First-principles data

| Compound | Case | Method | Remark | Result |
|---|---|---|---|---|
| reaction Ru(C6H6)(chd)* → Ru(cyclo[CH2CHCHCHCHCH])(C6H6)* + H* on Ru(10-15) precovered with 5.9 NH per nm² | 1.69 nm² cell, chd: 1,3-cyclohexadiene | RPBE//rev-vdW-DF2 | the layer rearranges into a higher form than its reference, and a lower one may exist; the barrier may be far too high, as the path may not begin at the reactant's lowest pose; the search may have missed a lower arrangement of the layer; DFT didn't follow the whole path; the reactant is unbound in this method, so this means little | energy barrier for the surface reaction from the adsorbed initial state 1.34 eV |
| the reaction HCOOH* → COOH* + H* on Mo(110) precovered with 1.7 C6H6 per nm² | 1.75 nm² cell | optB88-vdW//rev-vdW-DF2 | the same calculation in rev-vdW-DF2 missed its lab check on clean surfaces' barriers; the barrier may be too high, as the path starts above the reactants' lowest state | energy barrier for the surface reaction from the adsorbed initial state 0.41 eV; reverse barrier referenced to the products adsorbed separately 0.85 eV |
| SiH$_3$CH$_3$(ads) → SiH$_2$CH$_3$(ads) + H(ads) on Si-terminated TaSi$_2$(10$\bar{1}$2), CH$_3$-precovered at 7.9 nm⁻² | 1.53 nm² cell | rev-vdW-DF2 | this method missed its lab check on clean surfaces' barriers; the surface itself rearranges; the layer rearranges into a lower form than its reference; an adsorbed state may be short-lived; the layer has a lower arrangement that the search missed; counts from the reactant's rearranged layer; the top may be too high, as its layer is in a higher form than the reactant's; only an estimate, as no saddle converged | energy barrier for the surface reaction from the adsorbed initial state 0.23 eV |
| N$_2$H$_4$* → NH$_2$NH* + H* on Cp-precovered Rh(111) (1.9 Cp/nm²) | 1.57 nm² cell | rev-vdW-DF2 | this method missed its lab check on clean surfaces' barriers | energy barrier for the surface reaction from the adsorbed initial state 0.81 eV; reverse barrier referenced to the products adsorbed separately 1.21 eV |
| reaction Al(Me-amd)(C$_2$H$_5$)* → Al(C$_2$H$_5$)* + Me-amd* on Al-terminated Ni$_2$Al$_3$(10$\bar{1}$1) | Me-amd: N,N'-dimethylacetamidinate | r2SCAN+rVV10//rev-vdW-DF2 | the same calculation in rev-vdW-DF2 missed its lab check; DFT didn't follow the whole path | energy barrier for the surface reaction from the adsorbed initial state 1.08 eV |
| the reaction HfCl* → Hf* + Cl* on Hf/N-terminated HfN(100) | - | rev-vdW-DF2 | this method missed its lab check | energy barrier for the surface reaction from the adsorbed initial state 0.78 eV |
| dissociation of adsorbed N$_2$H$_4$ to adsorbed NH$_2$NH and H on Ir(111) with 3.1 preadsorbed acetylacetonate ligands per nm² | 1.61 nm² cell, acac: acetylacetonate | rev-vdW-DF2 | this method missed its lab check on clean surfaces' barriers; the layer rearranges into a higher form than its reference, and a lower one may exist; the layer has a lower arrangement that the search missed; the barrier may be too high, as the path starts above the reactants' lowest state; the search may have missed a lower arrangement of the layer | energy barrier for the surface reaction from the adsorbed initial state 0.94 eV |
| dissociation of adsorbed Ir(CH$_2$CHCH$_2$) into adsorbed Ir(CH$_2$CHCH) and adsorbed H on the Si-terminated (011) surface of IrSi (b < a < c setting) precovered with 2.5 Cl per nm² | 1.57 nm² cell | optB88-vdW//rev-vdW-DF2 | the same calculation in rev-vdW-DF2 missed its lab check on clean surfaces' barriers; the barrier may be too low, as DFT didn't follow the whole path | energy barrier for the surface reaction from the adsorbed initial state 1.96 eV; reverse barrier referenced to the products adsorbed separately 1.22 eV; TS energy shift, covered minus clean surface, gas-referenced 0.10 eV |
| reaction MoCp2* → Mo(Cp)* + (Cp)* on Mo/Si-terminated tetragonal MoSi2(110) | - | RPBE//rev-vdW-DF2 | - | energy barrier for the surface reaction from the adsorbed initial state 0.77 eV |
| reaction Al(dmap)* → Al* + dmap* on Al/Cu-terminated θ-CuAl2(101) | dmap: 1-dimethylamino-2-propoxide | r2SCAN+rVV10//rev-vdW-DF2 | the same calculation in rev-vdW-DF2 missed its lab check; the saddle has no imaginary mode on a rigid slab | energy barrier for the surface reaction from the adsorbed initial state 1.21 eV |
| reaction Ru(C6H6)(chd)* → Ru(cyclo[CH2CHCHCHCHCH])(C6H6)* + H* on Al-terminated RuAl(100) precovered with 6.2 CH3 per nm² | 1.61 nm² cell, chd: 1,3-cyclohexadiene | r2SCAN+rVV10//rev-vdW-DF2 | the same calculation in rev-vdW-DF2 missed its lab check on clean surfaces' barriers | energy barrier for the surface reaction from the adsorbed initial state 0.89 eV; TS energy shift, covered minus clean surface, gas-referenced -0.29 eV |
| dissociation of adsorbed CH$_3$C(CH$_2$)(CH$_3$)NH$_2$ into adsorbed CH$_3$C(CH)(CH$_3$)NH$_2$ and H on W(110) | - | optB88-vdW//rev-vdW-DF2 | the same calculation in rev-vdW-DF2 missed its lab check | energy barrier for the surface reaction from the adsorbed initial state 0.57 eV |
| Ni(CH$_2$CHCH$_2$)$_2$* dissociation to Ni(CH$_2$CHCH$_2$)(CH$_2$CHCH)* + H* over Si-precovered, Si-terminated NiSi$_2$(111) (15.6 adatoms/nm²) | 1.15 nm² cell | optB88-vdW//rev-vdW-DF2 | the same calculation in rev-vdW-DF2 missed its lab check on clean surfaces' barriers; the surface itself rearranges; the layer rearranges into a higher form than its reference, and a lower one may exist | energy barrier for the surface reaction from the adsorbed initial state 0.86 eV; saddle-point energy with respect to the gaseous reactant -1.23 eV; TS energy shift, covered minus clean surface, gas-referenced 0.38 eV |
| splitting of chemisorbed NH$_3$ into adsorbed NH$_2$ and a hydrogen adatom on Al-terminated NiAl(100) | - | r2SCAN+rVV10//rev-vdW-DF2 | the same calculation in rev-vdW-DF2 missed its lab check | energy barrier for the surface reaction from the adsorbed initial state 0.96 eV; saddle-point energy with respect to the gaseous reactant -0.47 eV |
| elementary step CH$_3$CCC* → CH$_2$CCC* + H* at the Co/Si-terminated (110) surface of CoSi$_2$ | - | RPBE//rev-vdW-DF2 | - | energy barrier for the surface reaction from the adsorbed initial state 0.79 eV |